amorphous oxide with a metal composition of In:Ga:Zn = 2:3:1, Ga atom (neighbours O at 1.81, 1.84, 1.84 and 1.94 Å; nearest metal Ga at 2.71 Å; 2.72 Å from the defect) at an O vacancy (charge +2; the missing O was bonded to 2 Ga and 1 Zn; nearest metals Zn at 2.2 Å, In at 2.5 Å, Ga at 2.7 Å, Ga at 3.0 Å and Zn at 3.2 Å) by LAK on r2SCAN geometries (remark: such values missed their lab check; a learned potential made the glass) => ⁷¹Ga quadrupole coupling C_Q (eQV_zz/h) 21.4 MHz, asymmetry ηQ of the quadrupole coupling tensor 0.04
aqueous oxidation of the Si-Si bond of Si(OH)-Si at a corner of a ten-atom cage cut from silicon and capped with H, as on a (111) face (a cluster model of silicon) by H2O2 with F⁻, stepwise oxidation mechanism, with 3 additional explicit waters, etchant as a preformed complex at 1 M by ωB97M-V/SMD//B3LYP-D4 (remark: this method missed its lab check) => overall free-energy barrier ΔG‡ (25 °C, largest climb from the reactants or any earlier minimum) 74.3 kJ mol⁻¹, log10 of the reaction rate per bond in 1/s from the Eyring equation at 25 °C with the preassociated etchant complex at 1 M -0.2
Si2H6* ⟶ SiH3SiH2* + H* on a 6.3 nm⁻² Cl-precovered, Si-terminated PtSi(011) surface (b < a < c), cell cross-section 1.58 nm^2 by optB88-vdW//rev-vdW-DF2 (remark: not checked against measurements; the surface itself rearranges) => reaction energy E_rxn, non-interacting separate adsorbates 0.39 eV
ordered Hf0.5Zr0.5O2 in Pc, Hf-site Cr, polar orthorhombic phase, Hf and Zr in alternate (001) planes, charge -2, spin 2, about C1 symmetry, nucleus: O with 1 Hf at 2.01 Å, 1 Cr at 2.09 Å and 1 Zr at 2.11 Å, 2.09 Å from the atom with the most spin by r2SCAN on HSE06 geometries (remark: in a test radical the isotropic part was over 25% off the all-electron value) => isotropic ¹⁷O hyperfine constant A_iso 0.68 MHz, A_dip(¹⁷O) (A∥ = A_iso + 2A_dip) 0.52 MHz
the reaction HCOOH* → HCOO* + H* on Mo(110) precovered with 2.9 (CH3)3CN per nm², 1.75 nm² cell by harmonic transition-state theory on r2SCAN+rVV10//rev-vdW-DF2 (remark: the same calculation in rev-vdW-DF2 missed its lab check on clean surfaces' barriers; any barrier to entering the layer is left out) => log10(reaction probability per collision from the gas) at 300 °C, site blocking by the layer ignored 0.0
aqueous cleavage of the Ti-N bond of Ti(OH)3-NHTi(OH)3 (a cluster model of the oxidised surface of a nitride of Ti) by acetic acid, extra explicit waters: 3, etchant: 1 M, path: new group binds to the metal first by PBE0-D3(BJ)/SMD//B3LYP-D4 (remark: this method missed its lab check; no saddle was found, so a constrained structure stands in for it; includes the metal's uptake of water; the metal may hold too few waters; forms with a further bridge, which can be much lower, were left out) => ΔG(isolated reactants → transition state 2) for cleavage of the Ti–N bond at 25 °C -21.0 kJ mol⁻¹
diamond-cubic germanium in Fd-3m, complex of N on a lattice site and In on a lattice site, q = -1, S = 1/2, nearly C_3v, lattice parameters fixed at experimental values by HSE06 (remark: the cell is far too small for this state; sensitive to the k-mesh) => total germanium spin population 0.92 electrons, total indium spin population 0.03 electrons, total nitrogen spin population 0.06 electrons
gaseous Al(OH)(Me-amd)2, name: bis(N,N'-dimethylacetamidinato)(hydroxo)aluminium by ωB97X-D3(BJ) => vibrational zero-point energy 7.586 eV